DFT results

Formula & Functional & Thermal trap depth (1st electron) [eV] & U value of the defect [eV] & Binding energy [eV] \\
\hline
vacancy on a fourfold site with Ti and Mg neighbors in polar-phase HfO$_{2}$ for Δμ(O) = −4.5 eV & VASP (HSE06 single points, Freysoldt) & 2.31 & 0.758 & 1.98 \\